Simulation summary

| Compound | Symmetry | Case | Theory | Remark | Average electron effective mass [m_0] | measured |
|---|---|---|---|---|---|---|
| Zn2SnO4 | Pbam | +1% biaxial strain in the (001) plane | LAK | - | 0.22 | unstrained Zn2SnO4 (Fd-3m): electron mass 0.23 m_e |
| CGe | P3m1, #156 | - | GGA-PBEsol | - | 0.42 | - |
| As3O14PSi2 | P1, #1 | +2% biaxial strain parallel to (001) | GGA-PBE | - | 0.49 | - |
| chalcopyrite P2SiZn | - | - | r²SCAN | - | 0.34 | electron mass 0.4 m_e (single crystal) |
| HfMgO3 | Cmce, #64 | - | GGA-PBE | - | 0.55 | - |
| Ge2Sc2SeTe4 | Cm, #8 | - | GGA-PBEsol | doubtful | 0.62 | - |
| Be4CdSSe4 | Imm2, #44 | - | PBEsol+U | doubtful | 0.40 | - |
| LaScNb2O8 | I-4 | +3% uniaxial strain along [001], other dimensions held | GGA-PBE | doubtful | 2.02 | - |
| ordered MgSe0.5Te0.5 | R3m, #160 | - | GGA-PBEsol | - | 0.19 | - |
| InAlSn2O6 | R3 | +1% biaxial strain in the (0001) plane, other dimensions held | GGA-PBEsol | - | 1.33 | - |
| As4S3Te3 | R3m | - | PBE+D3(BJ) | doubtful: the gap is so narrow that the bands may be inverted | 0.23 | - |
| K2MgSnO4 | F-43m | - | GGA-PBE | - | 0.40 | - |
| ordered ZnS0.5Te0.5 | P3m1, #156 | [1-100]–[11-20] shear strain: +1.12% | GGA-PBE | - | 0.11 | - |
| ordered Mg0.25Zn0.75O | Pmm2, #25 | -1.5% biaxial strain parallel to (001) | GGA-PBE | - | 0.20 | - |
| CdMg3O6Zn2 | Cm, #8 | uniaxially strained by -1.5% along [010] | GGA-PBEsol | doubtful: the differences between the cells may be largely numerical noise or rounding | 0.25 | - |
| PtS2Se2Zr | - | two-dimensional crystal, uniaxial strain ε_xx = +3%, x ∥ shortest lattice vector | r²SCAN | - | 0.41 | - |
| C40 CrSi2 | - | uniaxially strained by +2.4% along [0001] | optB88-vdW | - | 0.85 | unstrained CrSi2 (C40, P6222): electron mass 20.2 m_e (density-of-states) |
| cubic F6InKRb2 | - | - | GGA-PBEsol | - | 0.55 | - |
| 3R-GaSe | - | - | PBE+D3 | - | 0.11 | GaSe (hexagonal, P63/mmc): electron mass 0.5 m_e (in the basal plane) |
| Ge3PbSe4 | Cm, #8 | - | r²SCAN | - | 0.16 | - |
| Al2GaInO6 | R3, #146 | under 5 GPa pressure | WC | - | 0.30 | - |
| InGa5P3As3 | Pm | -1.5% uniaxial strain along [100] | GGA-PBEsol | - | 0.06 | - |
| GeTiO3 | Pm-3m | - | LDA | doubtful | 0.58 | - |
| Ge2SbScTe5 | P3m1, #156 | - | rev-vdW-DF2 | doubtful | 0.26 | - |